r2SCAN on r2SCAN+rVV10 geometries run on unsupported (-111) nanosheet comprising 6 cationic layers of m-HfO2 (P21/c), with 2 H2O taken up on each face, doped with 2 N for O and 1 O vacancy per 44 Å² cell, dopants in the middle layers (remark: not checked against measurements) finished: nitrogen incorporation energy with uptake of NH3 and release of H2O = 3.308 eV per N